{"compound": "O on N's site with added H near the interface of Si3N4 on the polar faces of GaN", "system": "1.4 Å deep in GaN, interface 1, Ga-face (0001) GaN/Si3N4", "method": "DFT-r2SCAN", "remark": "one site in one model; its depth differs with its charge; not checked against measurements", "H binding energy (positive if bound) relative to interstitial H 4.9 Å into GaN, Fermi level at the GaN VBM [eV]": 0.76, "Eb (positive = bound) vs. H_i at 4.9 Å depth in GaN, EF = (EV + EC)/2 of GaN [eV]": 0.76}